## a-Ga-Zn-O (cation ratio Ga:Zn = 1:1), O atom (bonded to 3 Ga and 1 Zn; 2.91 Å from the defect) at an O vacancy (charge 0; the missing O was bonded to 1 Ga and 3 Zn; nearest metals Zn at 1.6 Å, Zn at 1.6 Å, Zn at 1.9 Å, Ga at 2.2 Å and Ga at 3.2 Å)
r2SCAN results
remark: such values missed their lab check; a learned potential made the glass
nuclear quadrupole coupling constant C_Q of ¹⁷O: 2.96 MHz
quadrupolar asymmetry parameter η_Q: 0.88

## bare (100)-oriented silicon surface with asymmetric dimers in a primitive (2×2) pattern, O atom (bonded to H and C) of intact adsorbed phenol, surface coverage 0.85 nm⁻²
r2SCAN on r2SCAN+rVV10 geometries results
ground-state q_Bader(O): -1.22 e
Bader atomic charge q(O) in the core-hole final state, hole charge counted: -0.77 e
gain in QTAIM electron population of the adsorbate due to the core hole (exaggerates the charge transfer): 0.27

## gas-phase protolysis MoH2(EtCp)2 + N2H4 → MoH2(NH2NH)(EtCp) + EtCpH, EtCpH: 1-ethylcyclopentadiene
ωB97X-D3(BJ) results
reacting Mo-C bond length in reactant 1: 2.22 Å
Mo-C Mayer BO (reacting bond, reactant 1): 2.37
net charge on the Mo atom in reactant 1 by Hirshfeld partitioning: 0.35 e
reacting H-N bond distance in reactant 2: 1.02 Å
Mayer bond order of the second reactant's reacting hydrogen–nitrogen bond: 0.99

## m-HfO2, iron interstitial (Fe_i), overall spin moment 2 μB when the defect charge is 0, 1 μB when it is -1
r2SCAN results
remark: from an extrapolated curve; such values missed their lab check
reorganization energy in charge state -1, from the optimized geometry of charge state 0: 1.16 eV
Huang-Rhys parameter for charge state -1, from the relaxed geometry of charge state 0: 40

## cleavage of the In-O bond of an In(OH)2(H2O)-OSn(OH)3 model cluster (oxide of In, Ga, Zn or Sn, e.g. IGZO, ITO) by the anion OH⁻ in water, hydrolysis reaction, 3 additional explicit waters, etchant concentration 1 mol/L
r2SCAN-D4/SMD//B3LYP-D4 results
remark: this method missed its lab check; the change with temperature is unreliable; the metal has fewer neighbors than in many solids, so may react far more easily than its film; the metal may hold too few waters; ωB97M-V's barriers on metals are below measured ones; forms with a further bridge, which can be much lower, were left out
decadic logarithm of the Eyring–Polanyi rate per bond in s⁻¹ at 80 °C with etchant at 1 mol dm⁻³: 7.3

## PH3 adsorbed on AlN(10-10), with one OH on each top Al and one H on each top N, coverage 1.08 per nm², intact
r2SCAN+rVV10 results
remark: not checked against measurements; the surface is metastable, as it has a lower form
adsorption energy, negative when adsorption is favourable: -0.31 eV

## hydroxylated alpha-phase Al2O3 (0001) with 15.3 × 10¹⁴ bridging OH groups per cm², Al atom (in AlHO; bonded to O, and to 3 O of the surface) of the adsorbed product of the step (O)2AlMe* + H2O → (O)2Al(OH)* + CH4 (earlier: AlMe3 monomer binds at O-H and loses Me as CH4, then the grafted group loses Me as CH4 to another O-H), surface coverage 0.73 nm⁻²
HSE06 ΔSCF on r2SCAN+rVV10 geometries results
remark: not checked against measurements; the product may have lower forms
XPS chemical shift of Al 2p3/2 with respect to Al bound to 3 C in gaseous trimethylaluminium: -1.74 eV

## inverse spinel SnZn2O4 (#91), manganese on the zinc site (MnZn), at the 4a Wyckoff position with 6 O nearest neighbours, average distance 2.13 Å
r2SCAN results
remark: this charge state isn't settled
d_min(Mn–O), q = +2: 1.90 Å
displacement of Mn from the lattice site in charge state +2: 0.11 Å
d_min(Mn–O), q = +1: 1.97 Å
displacement of Mn from the lattice site in charge state +1: 0.10 Å

## (110)-oriented Si with a HfO2/SiO2 stack on top, Si dangling bond (backed by three Si, a centre of the Pb family) near the interface, 0.6 Å into the Si from interface 4, the lower (110) face of Si against SiO2, total charge 0, reaction: Si• + H2 → Si-H + H
LC-ωPBE results
remark: one path at one site in one model; the released atom ends up bonded, not free; the same calculation in HSE06 missed its lab check
energy change from the isolated neutral dangling bond and gaseous H2 to the initial state: 0.07 eV
apparent activation energy relative to the separated neutral dangling bond and gas-phase H2: 1.35 eV
E_FS − E(DB⁰) − E(H2, gas): -0.05 eV

## gaseous HfCl3(OPh), name: trichloro(phenoxo)hafnium
G0W0@ωB97X-D3(BJ)//ωB97X-D3(BJ) results
remark: not checked against measurements
binding energy of occupied level 25, counted from the highest, with levels of like energy grouped: 31.5 eV

## Si-terminated RhSi(011) (MnP type) with subsurface interstitial H, lattice parameters b < a < c, adsorbed H at 10.1 atoms/nm² (8 per cell), the weakest-bound one placed in its lowest-energy site 2.15 to 4.3 Å deep, others left on the surface
rev-vdW-DF2 results
max. host atom displacement (combined effect of all H in the cell): 0.29 Å
E_strain of the host lattice (whole cell, due to all H atoms): 0.96 eV

## amorphous Ga-Zn oxide (Ga:Zn = 5:1), 12 Zn atoms, defect-free, quenched sample 7
HSE06 on r2SCAN geometries results
remark: such values missed their lab check; a learned potential made the glass
average absolute nuclear quadrupole coupling constant C_Q of ⁶⁷Zn across all sites: 23.3 MHz
mean absolute ⁶⁷Zn quadrupolar coupling constant C_Q over the 8 sites coordinated by 4 O atoms: 22.0 MHz
mean absolute ⁶⁷Zn quadrupolar coupling constant C_Q over the 4 sites coordinated by 5 O atoms: 25.9 MHz